DFT results

Within DFT-r2SCAN, N substituting for O (site 2 of 8) in Ta2NbSbO10 [Cm] (5% N) is found to have a lattice constant a of 7.710 Å, a b of 7.667 Å, a cell parameter along the c axis of 6.927 Å, a ⟨d⟩ from the doped site to its 2 NNs of 1.996 Å and a lattice volume change on a per-atom basis of -0.395 %.
Within DFT-PBEsol, trigonal Bi$_2$AgPt [P$\bar{3}$m1] is found to have a K$_0$ of 87 GPa.
Within MGGAC, PdNi7Ge2Si6 [Pm] is found to have a DOS within ~0.4 eV of E$_F$ of 0.282 states/eV per atom.
Within r²SCAN+D3(BJ)-ATM, tetragonal Mo$_5$VNb$_2$ [I4/mmm] is found to have a formation energy per atom of -0.1 eV atom⁻¹.
Within DFT-PBEsol, the (100) surface of monoclinic PdGdKO$_3$ [C2/m] (6.3 Å film) is found to have an average nearest-neighbor distance ⟨d$_{NN}$⟩ of 2.202 Å, a slab thickness d between the centres of the outermost atoms of 4.073 Å and a shortest interatomic distance of 1.960 Å.
Within DFT-PBEsol, Pt substituting for Ir (4-fold site) in BaIr2Sn2 [Cmme] (1 in 12) is found to have a DOS within ~0.4 eV of E$_F$ of 0.622 states/eV per atom.
Vac$_{\mathrm{O}}^{0}$ (next to 1 Co and 1 Te) in rhombohedral CoLa$_2$Ba$_2$Te$_2$O$_{12}$ [R$\bar{3}$] (38-atom cell) was studied in DFT-PBEsol, where its total magnetic moment per cell equals 6 μB and its highest spin moment of any atom equals 2.451 μB.
Within DFT-PBEsol, monoclinic Ga$_3$Al$_3$Zn$_2$Ti$_4$ [Cm] is found to have a formation energy per atom of -0.4 eV atom⁻¹.
H$_{\mathrm{i}}^{0}$ in rhombohedral Nb$_3$C$_2$ [R$\bar{3}$c] (40-atom cell) was studied in DFT-r2SCAN, where its DOS within ~0.4 eV of E$_F$ equals 0.412 states/eV per atom.
tetragonal Al$_2$CaTe$_4$ [P4/nbm] was studied in DFT-HSE06, where its cell volume per atom equals 32 Å³ per atom.
Within DFT-r2SCAN, the (001) surface of tetragonal protactinium(IV) chloride [I4$_1$/amd] (9.4 Å film) is found to have a valence band maximum below the vacuum level of 5.0 eV.
Within DFT-PBEsol, the (11$\bar{2}$0) surface of rhombohedral GdRbO$_2$ [R$\bar{3}$m] (3.5 Å film) is found to have an average nearest-neighbor distance ⟨d$_{NN}$⟩ of 2.265 Å, a slab thickness d between the centres of the outermost atoms of 2.155 Å and a shortest interatomic distance of 2.100 Å.
Mn$_{\mathrm{Cu}}$ (site 3 of 3) in orthorhombic ZnCu$_5$Pt$_2$ [Pbam] (1 in 20) was studied in DFT-HSE06, where its DOS within ~0.4 eV of E$_F$ equals 0.172 states/eV per atom, its spin polarisation of the electronic states near the Fermi level equals -5.53 %, its total magnetic moment per cell equals 4.706 μB and its highest spin moment of any atom equals 4.299 μB.
monoclinic Mo$_4$Mg$_3$CaO$_{16}$ [C2] was studied in DD-RSH-CAM, where its calculated electronic band gap equals 5.1 eV.
Within DFT-HSE06, La6Cu3Zn10In2Ga9 [P2] (close pair) (remark: doubtful: it includes the strain energy of another functional's geometry) is found to have a pair interaction energy (negative = attractive) of 0.099 eV.
Vac$_{\mathrm{Hf}}^{0}$ in trigonal Hf$_6$N$_2$O [P$\bar{3}$1m] (27-atom cell, from the pure elements) was studied in DFT-PBEsol, where its formation enthalpy equals 3.6 eV.
Sn$_{\mathrm{Ti}}$ in monoclinic TiZrTe$_4$ [P2/m] (1 in 4) was studied in HSE06+D3(BJ), where its substitution energy equals 2.6 eV.
Sb substituting for P (next to 2 Al and 2 B) in AlB2P2As [C2] (1 in 12) was studied in DFT-HSE06, where its lattice constant a equals 10.82 Å, its b equals 4.959 Å, its cell parameter along the c axis equals 7.084 Å, its ⟨d⟩ from the doped site to its 4 NNs equals 2.413 Å and its lattice volume change on a per-atom basis equals 2.108 %.
Within PBEsol+DMFT, the (100) surface of tetragonal CoIr$_2$Mo [I4/mmm] (3.8 Å film) is found to have a largest long-lived d-shell local moment in the paramagnetic state of 1.250 μB, a max. instantaneous d moment of 1.804 μB and a quasiparticle mass renormalization of 2.813.
Within DFT-HSE06, Ge$_{\mathrm{Al}}$ in orthorhombic AlCuSTe [I2$_1$2$_1$2$_1$] (1 in 8) is found to have a calculated max. energy gap near E$_F$ of 0.608 eV and a calculated HOMO-LUMO gap of 0.000 eV.
Within DFT-r2SCAN, Mg$_{\mathrm{Be}}$ in orthorhombic CuBeCsS$_2$ [Cmme] (1 in 8) is found to have a substitution energy of -0.8 eV.
A (001) thin film of elemental selenium (about 11 Å thick, with S for the outermost Se) was studied in HSE12s, where its work function Φ equals 4.9 eV.
A nanosheet of monoclinic HgTeSe$_2$ [C2/m] (3 layers) was studied in r²SCAN+D3(BJ), where its cleaving energy equals 0.5 J m-2.
tetragonal HgLi$_2$SiSe$_4$ [I$\bar{4}$2m] was studied in DFT-PBEsol, where its minimum optical phonon frequency ω$_{min}$ at the Γ point (imaginary modes negative) equals 39.07 cm⁻¹.